First-principles data

1. monoclinic RhSbS4 (C2/m, No. 12): r²SCAN+rVV10 hole effective mass at 2 degrees from the crystallographic a direction 0.96 m_0, mh* along b 1.1 m_0, hole effective mass at 2 degrees from the direction perpendicular to the ab plane 4.0 m_0
2. tetragonal BaSrZn2F8 (I-4, No. 82): DFT (r2SCAN) energy spacing of the two uppermost valence bands 0.26 eV
3. orthorhombic Y4IrSe3 (Cmmm, No. 65): DFT (r2SCAN) ⟨q_Bader⟩(Y) 1.76 e, ⟨q_Bader⟩(Ir) -2.55 e, ⟨q_Bader⟩(Se) -1.50 e
4. orthorhombic SnTaV2O8 (Cmmm, No. 65): r²SCAN+U electric field gradient (EFG) Vzz at vanadium nuclei -8.02 ×10²¹ V/m², asymmetry parameter of the electric field gradient at V 0.62, absolute value of eQV_zz/h at the vanadium nucleus 10.1 MHz, highest NQR transition frequency for V 2.08 MHz
5. orthorhombic Pd8Zn2In (Immm, No. 71): DFT (r2SCAN) σ_abs/V for a small spherical nanoparticle in water at λ = 400–700 nm 18 μm²/μm³, σ_abs/V for a small spherical nanoparticle in water at λ = 700–1350 nm 5.0 μm²/μm³
6. ScHf4N4 (I4/m): DFT (r2SCAN) B0 222 GPa
7. tetragonal Sc2Pt2Sn (P4/mbm, No. 127): DFT (r2SCAN) E_form -1.16 eV atom⁻¹
8. orthorhombic Ca6Mg5Ga (Immm, No. 71): DFT (r2SCAN) unscreened free-carrier plasma energy ħω_p 4.31 eV, smallest eigenvalue of the unscreened plasma frequency tensor 4.09 eV, lowest plasmon frequency 10.10 eV, plasmonic figure of merit −ε′/ε″ at 633 nm 0.60, fraction of incident sunlight absorbed by an opaque specimen 32 %, luminous transmittance T_lum for a 10 nm thin film 38 %